Simulation summary

- rhombohedral ordered Mg0.125Hg0.375Zn0.5S [R3m]: PET-OMAD-S (machine-learned potential) formation energy from the elements -0.63 eV per atom
- monoclinic ordered Ga0.4Al0.6As0.2Sb0.8 [Cm]: HSE06@PBE computed maximum gap around the Fermi energy 0.861 eV, computed HOMO-LUMO gap 0.861 eV
- Ti2CSn MAX phase: r²SCAN D(E) averaged from about 0.4 eV below to about 0.4 eV above EF 0.451 states/eV per atom
- hexagonal CdS(10-10) surface [P6_3/mmc], 13.2 Å thin film: r²SCAN nearest-neighbor distance averaged over all atoms 2.700 angstrom, separation of the film's two opposite outermost atomic planes 12.18 angstrom, shortest interatomic distance 2.672 angstrom